Si3Ge (P-4m2) with As on 12.5% of the Ge sites (1.5×10²¹ cm⁻³), ordered alloy, periodic array of neutral dopants, at the undoped r2SCAN lattice, no spin-orbit coupling | HSE06 on r2SCAN geometries (remark: not checked against measurements; the sampled k-points may miss some valleys) | EF − EC (undoped host with the same number of electrons in jellium): 0.549 eV
(2×1)-reconstructed Si(100) surface with each dimer atom capped by a single H, etch step (*Si)2(*SiH)SiH + HCl(g) → (*Si)2SiHCl + *SiH2 (HCl breaking the Si-Si dimer bond; biaxially strained by -2%), simulation cell of 1.14 nm² | HSE06-D3(BJ)//r2SCAN+rVV10 with a CCSD(T) cluster correction (remark: not checked against measurements) | binding energy of the reactant to the surface (negative if bound): -0.15 eV | energy of reaction (infinitely separated reactants to product): -0.90 eV